Simulation summary

| Formula | Space group | Functional | Result |
|---|---|---|---|
| K2CdI2Br2 | Ama2 | r2SCAN+rVV10 | nearest neighbours (Cd–Br) 2.62 Å; nearest neighbours (Cd–I) 2.79 Å; nearest neighbours (K–Br) 3.21 Å |
| Na2ZnRhF7 | Imma | r2SCAN | nearest neighbours (Zn–F) 1.95 Å; nearest neighbours (Rh–F) 1.98 Å; nearest neighbours (Na–F) 2.21 Å |
| Cs2Ce2MgSe6 | C2/m | r2SCAN+rVV10 | nearest neighbours (Mg–Se) 2.81 Å; nearest neighbours (Ce–Se) 2.85 Å; nearest neighbours (Cs–Se) 3.59 Å |
| Ba4BiAs2 | I-42d | r2SCAN+rVV10 | nearest neighbours (Ba–As) 3.30 Å; nearest neighbours (Ba–Bi) 3.47 Å |
| Y6BeBr10 | P-1 | r2SCAN+rVV10 | nearest neighbours (Y–Be) 2.63 Å; nearest neighbours (Y–Br) 2.79 Å |
| La2Sc3Ge4 | P21/c | r2SCAN | nearest neighbours (Sc–Ge) 2.76 Å; nearest neighbours (La–Ge) 3.00 Å |
| RbKPt2O4 | Amm2 | r2SCAN | nearest neighbours (Pt–O) 1.95 Å; nearest neighbours (K–O) 2.74 Å; nearest neighbours (Rb–O) 2.78 Å |
| LaRh2Zn4 | P42/mnm | r2SCAN | nearest neighbours (Rh–Zn) 2.56 Å; nearest neighbours (La–Rh) 3.06 Å |